DFT results

Within DFT (PBEsol), Hf substituting for Nb in TiNbAl2 in P4/mmm (1 in 8) is found to have a substitutional energy of -0.01 eV. Within DFT (PBEsol), the W_Ag defect in wurtz-stannite CdAg₂GeS₄ (on 1 of 8 sublattice sites) is found to have a substitutional energy of 2.68 eV. Ni substituting for Pt in Sc4RhPt2Pd in R-3m (1 in 8) was studied in PET-OMat-S (machine-learned potential), where its substitutional energy equals 1.56 eV. Within DFT (PBEsol), Na substituting for Cd in Cu2CdSiS4 in Pmn21 (1 in 4) is found to have a substitutional energy of -0.46 eV. Within HSE06 hybrid DFT, the Li_Cu defect (site 2 of 3) in Ga₃Cu₄MgCa₂ in C222 (on 1 of 12 sublattice sites) is found to have a substitutional energy of 0.15 eV. The Ge_P defect (site 1 of 2) in Ga₃PAsSb in P3m1 (on 1 of 8 sublattice sites) was studied in PET-OMat-S (machine-learned potential), where its substitutional energy equals 0.73 eV. The In_Cd defect in CdMgSe₂ in Pmc2₁ (on 1 of 8 sublattice sites) was studied in DFT (PBEsol), where its substitutional energy equals 0.99 eV. Within PET-OMat-S (machine-learned potential), the Br_Se defect (site 2 of 3) in Zn₆S₂Se₃Te in Cm (on 1 of 9 sublattice sites) is found to have a substitutional energy of 0.60 eV. The As_N defect (site 2 of 3) in In₅ScN₆ in P31m (on 1 of 18 sublattice sites) was studied in N12, where its substitutional energy equals 1.15 eV. Within DFT (PBEsol), the Bi_As defect in Ti₃Zr₃SiAs₂ in P31m (on 1 of 6 sublattice sites) is found to have a substitutional energy of 2.38 eV. B substituting for C in LiScC2O6 in R-3 (1 in 8) was studied in r2SCAN meta-GGA, where its substitutional energy equals -0.53 eV. Within r2SCAN+SOC, the Ta_Hf defect (9-fold site) in Ga₃CuHf₃ in C2/m (on 1 of 18 sublattice sites) (remark: doubtful: it includes the strain energy of another functional's geometry) is found to have a substitutional energy of 0.88 eV. Pd substituting for Ag in PtAgCu2 in P4/mmm (1 in 8) was studied in HSE06 hybrid DFT, where its substitutional energy equals -0.51 eV. Within r2SCAN meta-GGA, Hf substituting for Lu in La2YLuO6 in P21/c (1 in 4) (remark: doubtful) is found to have a substitutional energy of 1.88 eV. The C_Si defect (site 5 of 7) in Sn₄Ge₅Si₇ in P3m1 (on 1 of 21 sublattice sites) was studied in DFT (PBEsol) (remark: doubtful), where its substitutional energy equals 2.62 eV. The Zn_Al defect in AlCoRuHf in F4̄3m (on 1 of 8 sublattice sites) was studied in r2SCAN meta-GGA, where its substitutional energy equals 1.53 eV. Pt substituting for Pd (site 1 of 3) in Sr2Pd4CuSn3 in P-4m2 (1 in 16) was studied in r2SCAN+D3(BJ)-ATM, where its substitutional energy equals -0.22 eV. Within MACE-MPA-0 (machine-learned potential), the Nb_Ta defect in tantalum dioxide fluoride in Imma (on 1 of 8 sublattice sites) is found to have a substitutional energy of 1.14 eV. The Ba_Ca defect in Sn₂Pd₄CaSr in P6̄m2 (on 1 of 4 sublattice sites) was studied in DFT (PBEsol), where its substitutional energy equals 0.56 eV. Ir substituting for Pt in WPt2 in Immm (1 in 18) was studied in DFT-LDA (remark: doubtful: it includes the strain energy of another functional's geometry), where its substitutional energy equals 0.14 eV. The Tl_Al defect (site 1 of 5) in Al₅Ga₂InAs₈ in Cm (on 1 of 10 sublattice sites) was studied in HSE06 hybrid DFT (remark: doubtful: it includes the strain energy of another functional's geometry), where its substitutional energy equals 1.54 eV. Within HSE06+D3(BJ), the I_Te defect (site 2 of 3) in ZrHfSeTe₃ in Cm (on 1 of 18 sublattice sites) (remark: doubtful: it includes the strain energy of another functional's geometry) is found to have a substitutional energy of -0.41 eV. Within rVV10, Hf substituting for Nb in Nb2Zn3Ga in R-3m (1 in 8) is found to have a substitutional energy of -0.19 eV. Within optB88-vdW, the Si_Al defect in AlCu₄Zr in F4̄3m (on 1 of 4 sublattice sites) (remark: doubtful: it includes the strain energy of another functional's geometry) is found to have a substitutional energy of 1.07 eV.